Al2BaGeIn (#44) by r²SCAN+D3(BJ) => density of states within about 0.2 eV of the Fermi level 0.311 states/eV per atom
CGe3Si2Sn2 (#38), at 8 GPa by HSE12 => density of states within about 0.2 eV of the Fermi level 0.059 states/eV per atom